cubic BaZrO3 (#221), point defect Cs_Ba, on 1 of 8 sublattice sites | r2SCAN+SOC | energy of substitution: 5.22 eV
Pt3Al (#127), point defect Si_Pt (site 3 of 3), on 1 of 24 sublattice sites | r2SCAN+rVV10 | N(E) within ~0.4 eV of E_F: 0.383 states/eV per atom